DFT results

With HISS, we obtain for a thin film exposing the (0001) face of MgAg3 (ca. 7 Å thick, outermost silver exchanged for copper) (remark: doubtful) a density of states within about 0.2 eV of the Fermi level of 0.531 states/eV per atom.
With vdW-DF2, we obtain for Cu6ZnCdSn4O12 (I4mm) (remark: doubtful: it includes the strain energy of another functional's geometry) an energy of mixing from Cu3CdSn2O6 and Cu3ZnSn2O6 in the P4mm structure of -20.20 meV/atom.
Calculations on carbon on the gallium site (site 2 of 2) in beta-Ga2Se3 (substitution level 1/12) with GGA-PBEsol yield a net spin moment of the cell of 1 μB and a largest spin moment on one atom of 0.385 μB.
Calculations on CsPbBr3 (Cmcm) with DFT-LDA (remark: doubtful: it includes the strain energy of another functional's geometry) yield an energy of formation of -1.53 eV per atom.
Calculations on gallium on the tin site in SnGe3 (I-42d, #122) (substitution level 1/8) with r²SCAN yield a substitution energy of -0.02 eV.
Calculations on a neutral vacant germanium site (site 3 of 3) in FeGe3 (P-1, #2) (supercell of 32 atoms, under iron-rich conditions) with r²SCAN+rVV10 (remark: doubtful: it includes the strain energy of another functional's geometry) yield a defect formation energy of 1.62 eV.
Calculations on Pd9CuIn2 (P4/mmm) with MN15-L yield a density of states within about 0.4 eV of the Fermi level of 0.716 states/eV per atom.
Calculations on Cd substituting for Pd in Be12Pd (I4/mmm) (1 in 4) with r²SCAN yield a density of states within about 0.4 eV of the Fermi level of 0.194 states/eV per atom.